Computed values

According to rev-vdW-DF2, a two-dimensional structure of ordered W0.5Mo0.5O3 (Amm2, No. 38) (2 layers) has a mean NN distance of 1.810 angstrom, a vertical height h between the lowest and highest atoms of 13.64 angstrom and an average spacing between adjacent layers of 7.254 angstrom. According to PBEsol, a EuGe2-type CaSi2(11-20) slab (11.6 Å film) has a surface formation energy of 0.87 J/m^2. According to HSE06, Mo substituting for Ta (site 1 of 2) in YScTa2O8 (P2) (1 in 4) has a calculated largest eigenvalue gap in the neighborhood of the Fermi level of 2.159 eV, a calculated HOMO-LUMO gap of 1.998 eV, a total spin magnetic moment of the cell of 1 μ_B and a maximum spin magnetic moment on a single atom of 0.843 μ_B. According to PBEsol, SnHf3O8 (Immm, No. 71) (remark: doubtful: it includes the strain energy of another functional's geometry) has a formation enthalpy of -3.15 eV/atom. According to PBE, TaNbW2S2O6 (Cm, No. 8) has a V/N of 13.3 Å³ per atom. At the PBEsol level, GeSi5 (P-3m1, No. 164) shows a unit-cell edge length a of 3.852 angstrom and a unit cell dimension c of 19.08 angstrom. At the LDA level, a neutral tin-on-magnesium antisite (Sn_Mg) in Mg3Sn (Pm-3m, No. 221) (32-atom cell) (remark: doubtful) shows an electronic DOS in a window of about ±0.4 eV centered on the Fermi energy of 0.402 states/eV per atom. According to r2SCAN, a NbSi3C4(11-20) slab (R3m, No. 160) (7.8 Å film) has a surface formation energy of 2.31 J/m^2.